Calculated properties

r2SCAN gives Ag<sub>8</sub>Mg<sub>3</sub>Ga<sub>4</sub>TaF<sub>28</sub> (P1) a shear modulus of 22 GPa and a Young's modulus of 57 GPa.
r²SCAN+rVV10 predicts that antiperovskite La<sub>3</sub>AlN has a shear modulus of 47 GPa and a Young's modulus of 115 GPa.
PBEsol predicts that Zr4TiSiSb2 (I4/mcm) has a shear modulus of 68 GPa and a Young's modulus of 174 GPa.
r²SCAN+rVV10 gives scandium zinc antimonide (Sc<sub>5</sub>Zn<sub>2</sub>Sb) (I4/mcm) a shear modulus of 49 GPa and a Young's modulus of 121 GPa.